First-principles data

According to r2SCAN meta-GGA, P substituting for Ge in SnGe [P63mc] (1 in 18) has an a-axis length of 4.323 Å, a cell length c of 7.103 Å, a mean distance between the dopant and its 4 nearest neighbours of 2.634 Å and a relative change in mean atomic volume of -0.096 %. At the GLLB-SC level, a free-standing 2D crystal of orthorhombic lead monoselenide [Cmcm] (1-layer slab) shows a theoretical VBM–CBM gap of 2.48 eV. Measurements on bulk PbSe (phase not stated) find a band gap of 0.27 eV (300 K, at L point). According to DFT (PBEsol), the (11-20) surface of hexagonal SnCoMn [P63/mmc] (t_film = 4.3 Å) has a mean nearest-neighbour (NN) spacing of 2.506 Å, a vertical distance between the film's topmost and bottommost nuclei of 3.144 Å and a shortest interatomic distance d_min of 2.478 Å. At the DFT-LDA level, the neutral Vac(O) defect (site 2 of 3) in rhombohedral MnMg4O5 [R-3m] (40-atom cell, chemical potentials of the pure elements) (remark: doubtful: it includes the strain energy of another functional's geometry) shows an E_f of 6.01 eV.